DFT results

compound, symmetry, system, method, "κ_L,c(500 K) from DFT (r2SCAN) + phonon BTE [W m-1 K-1]"
GeP4SiZn2, No. 82, temperature: 500, r²SCAN, 16.36